According to harmonic transition-state theory on optB88-vdW//rev-vdW-DF2, the reaction Hhfac* → hfac* + H* on Rh(100) (Hhfac: hexafluoroacetylacetone (enol), hfac: hexafluoroacetylacetonate) (remark: the same calculation in rev-vdW-DF2 missed its lab check on barriers) has a log10 k<sub>f</sub>(200 °C) in s⁻¹ of 5.4, a log10 k<sub>f</sub>(300 °C) in s⁻¹ of 6.8, a log10 k<sub>f</sub>(400 °C) in s⁻¹ of 7.9, a log10 of the site-normalized backward rate constant in s⁻¹ at unit coverages, 300 °C of 5.1 and a common logarithm of the reaction probability per molecule striking the surface from the gas at 300 °C of 0.0.
At the harmonic transition-state theory on optB88-vdW//rev-vdW-DF2 level, the elementary step CH<sub>3</sub>CH<sub>2</sub>I* ⟶ CH<sub>3</sub>CHI* + H* on an Ir(111) surface precovered with hexafluoroacetylacetonate at 1.9 nm⁻² (1.61 nm² cell, hfac: hexafluoroacetylacetonate) (remark: the same calculation in rev-vdW-DF2 missed its lab check on clean surfaces' barriers) shows a log10 k<sub>f</sub>(200 °C) in s⁻¹ of 3.7, a log10 k<sub>f</sub>(300 °C) in s⁻¹ of 5.2, a log10 k<sub>f</sub>(400 °C) in s⁻¹ of 6.2 and a log10 of the site-normalized backward rate constant in s⁻¹ at unit coverages, 300 °C of 7.6.
According to harmonic transition-state theory on optB88-vdW//rev-vdW-DF2, the reaction Cu(dmap)2* → Cu(CH3N(CH3)CH2C(CH3)O)(dmap)* + H* on Al-terminated θ-CuAl2(001) precovered with 21.9 Cu per nm² (1.83 nm² cell, dmap: 1-dimethylamino-2-propoxide) (remark: the same calculation in rev-vdW-DF2 missed its lab check on clean surfaces' barriers; the surface itself rearranges; a bond is so stretched that an adsorbate may be little more than its pieces; the layer has a lower arrangement that the search missed; the barrier may be far too high, as the path may not begin at the reactant's lowest pose; the layer rearranges into a lower form than its reference; the layer is metastable; may be too fast, as any rise to the separated fragments isn't counted) has a log10 k<sub>f</sub>(200 °C) in s⁻¹ of 1.6, a log10 k<sub>f</sub>(300 °C) in s⁻¹ of 3.7 and a log10 k<sub>f</sub>(400 °C) in s⁻¹ of 5.2.
At the harmonic transition-state theory on rev-vdW-DF2 level, the reaction Mo(CH2CHCH2)Cp(CO)2* → Mo(CH2CHCH2)Cp(CO)* + CO* on Mo(321) precovered with 10.8 O per nm² (in-plane cell area 1.67 nm²) (remark: this method missed its lab check on clean surfaces' barriers; an adsorbed state may be short-lived; it may split as it lands; the barrier may be far too high, as the path may not begin at the reactant's lowest pose; the saddle has no imaginary mode on a rigid slab; may be too fast, as any rise to the separated fragments isn't counted) shows a log10 k<sub>f</sub>(200 °C) in s⁻¹ of -2.9, a log10 k<sub>f</sub>(300 °C) in s⁻¹ of -0.7 and a log10 k<sub>f</sub>(400 °C) in s⁻¹ of 0.9.